Computed values

| Compound | Space group | Theory | Result |
|---|---|---|---|
| tetragonal CsAlSb4Si2Se12 | P-42c, tetragonal | HSE06 | calculated band gap Eg 2.4 eV |
| monoclinic CdCl2·H2O | C2/m, monoclinic | r2SCAN+rVV10 | calculated band gap Eg 0.9 eV |
| hexagonal Be3WN4 | P6_3mc, hexagonal | r2SCAN+rVV10 | magnetic moment 0.0 μB/atom |
| pyrochlore Y2Ge2O7 | - | r2SCAN | shear modulus G 124 GPa; Young's modulus 312 GPa |